When Cs2PbBi2 in Ibam is calculated with r2SCAN+rVV10, the ρ is 5.89 g cm⁻³, the ΔE vs. competing phases is 109 meV per atom and the cohesive energy per atom is 2.30 eV/atom.
When Ag2SiTeS2 in Imm2 is calculated with r2SCAN+rVV10, the ρ is 5.02 g cm⁻³, the ΔE vs. competing phases is 109 meV per atom and the cohesive energy per atom is 3.61 eV/atom.
We ran DFT-r2SCAN on VAl in Cmmm (no spin) and found that its ρ is 4.61 g cm⁻³, its cohesive energy per atom is 4.41 eV/atom and its electronic density of states at the Fermi level N(E_F) is 0.534 per eV per atom.
We ran DFT-r2SCAN on BaMn2O3 in Immm and found that its ρ is 5.85 g cm⁻³, its ΔE vs. competing phases is 18 meV per atom and its cohesive energy per atom is 5.08 eV/atom.
We ran DFT-r2SCAN on Tc2Ge in I4/mmm and found that its ρ is 10.68 g cm⁻³, its ΔE vs. competing phases is 10 meV per atom, its cohesive energy per atom is 5.58 eV/atom and its electronic density of states at the Fermi level N(E_F) is 0.50 per eV per atom.
When Sr16Al24O48Se3S in F-43m is calculated with DFT-r2SCAN, the ρ is 3.18 g cm⁻³, the ΔE vs. competing phases is 4 meV per atom and the cohesive energy per atom is 6.08 eV/atom.
When CuP2 in P21/c (no spin) is calculated with DFT-r2SCAN, the ρ is 4.35 g cm⁻³ and the cohesive energy per atom is 3.73 eV/atom. As measured, CuP2 (CuP2 type, P21/c) has a density of 4.2 g/cm³ (298 K).
When Hg5Cd2 in C2/m is calculated with r2SCAN+rVV10, the ρ is 12.37 g cm⁻³, the ΔE vs. competing phases is 6 meV per atom, the cohesive energy per atom is 0.91 eV/atom and the electronic density of states at the Fermi level N(E_F) is 0.31 per eV per atom.
We ran DFT-r2SCAN on Ti3TaN2 in P21/m and found that its ρ is 7.81 g cm⁻³, its ΔE vs. competing phases is 53 meV per atom, its cohesive energy per atom is 6.61 eV/atom and its electronic density of states at the Fermi level N(E_F) is 0.41 per eV per atom.
We ran r2SCAN+rVV10 on Hf2CuGa3 in Cm and found that its ρ is 10.77 g cm⁻³, its ΔE vs. competing phases is -4 meV per atom, its cohesive energy per atom is 4.94 eV/atom and its electronic density of states at the Fermi level N(E_F) is 0.33 per eV per atom.
When Ag8Hg3RhSn4Se16 in Cm is calculated with DFT-r2SCAN, the ρ is 6.18 g cm⁻³, the ΔE vs. competing phases is 57 meV per atom, the cohesive energy per atom is 2.86 eV/atom and the electronic density of states at the Fermi level N(E_F) is 0.01 per eV per atom.
When Ca9Sn3O2 in P-3m1 is calculated with DFT-r2SCAN, the ρ is 3.56 g cm⁻³, the ΔE vs. competing phases is 20 meV per atom and the cohesive energy per atom is 3.88 eV/atom.
We ran DFT-r2SCAN on Ir2NbAl in I4/mmm and found that its ρ is 13.95 g cm⁻³, its ΔE vs. competing phases is 91 meV per atom, its cohesive energy per atom is 6.85 eV/atom and its electronic density of states at the Fermi level N(E_F) is 0.25 per eV per atom.
When Pd3Au2Bi in P4/mmm is calculated with DFT-r2SCAN, the ρ is 14.56 g cm⁻³, the ΔE vs. competing phases is 40 meV per atom, the cohesive energy per atom is 3.70 eV/atom and the electronic density of states at the Fermi level N(E_F) is 0.31 per eV per atom.
When Y3VO6 in Cmc21 is calculated with DFT-r2SCAN, the ρ is 5.13 g cm⁻³, the ΔE vs. competing phases is 69 meV per atom and the cohesive energy per atom is 6.92 eV/atom.
We ran r2SCAN+rVV10 on Ba2MgGe2O7 in P-421m and found that its ρ is 4.78 g cm⁻³, its ΔE vs. competing phases is -9 meV per atom and its cohesive energy per atom is 5.51 eV/atom.
When BaY2F8 in C2/m is calculated with DFT-r2SCAN, the ρ is 5.04 g cm⁻³, the ΔE vs. competing phases is -6 meV per atom and the cohesive energy per atom is 6.01 eV/atom. Measurements on it find a density of 5 g/cm³.
When Ni2ZnB in C2/m is calculated with DFT-r2SCAN, the ρ is 8.15 g cm⁻³, the ΔE vs. competing phases is 1 meV per atom, the cohesive energy per atom is 4.53 eV/atom and the electronic density of states at the Fermi level N(E_F) is 0.34 per eV per atom.
When Ta4GaC3 in P63/mmc is calculated with DFT-PBEsol, the ρ is 13.77 g cm⁻³, the ΔE vs. competing phases is -10 meV per atom and the electronic density of states at the Fermi level N(E_F) is 0.30 per eV per atom.
We ran r2SCAN+rVV10 on Y2CuTe in Cmcm and found that its ρ is 6.08 g cm⁻³, its ΔE vs. competing phases is 45 meV per atom, its cohesive energy per atom is 4.71 eV/atom and its electronic density of states at the Fermi level N(E_F) is 0.45 per eV per atom.
We ran DFT-r2SCAN on Ag7Cd4AuSi4S16 in I-4 and found that its ρ is 4.73 g cm⁻³, its ΔE vs. competing phases is 33 meV per atom and its cohesive energy per atom is 3.47 eV/atom.
We ran DFT-r2SCAN on Ga7Re(BF4)8 in P1 and found that its ρ is 3.30 g cm⁻³, its ΔE vs. competing phases is 158 meV per atom and its cohesive energy per atom is 4.69 eV/atom.
When NbSeS in R3m is calculated with r2SCAN+rVV10, the ρ is 5.34 g cm⁻³, the ΔE vs. competing phases is 13 meV per atom and the cohesive energy per atom is 5.30 eV/atom.
When half-Heusler HfNiPb (no spin) is calculated with DFT-r2SCAN, the ρ is 12.62 g cm⁻³ and the cohesive energy per atom is 5.01 eV/atom.